Simulation summary

a single Ta adatom on bare CoSi2(111), ending in a Si-Co-Si trilayer; r2SCAN+rVV10; distance to the nearest Si atom (at its lowest site): 2.48 Å; height above the clean surface's outermost atom (at its lowest site): 0.87 Å; Bader charge (at its lowest site): 1.01 e; magnitude of its Hirshfeld spin moment (at its lowest site): 0.00 μB
single Sn adatom on clean Si(100)-p(2×2) with buckled dimers; r2SCAN+rVV10; distance to the nearest Si atom (at its lowest site): 2.67 Å; height above the clean surface's outermost atom (at its lowest site): 0.98 Å; Bader charge (at its lowest site): 0.41 e; magnitude of its Hirshfeld spin moment (at its lowest site): 0.01 μB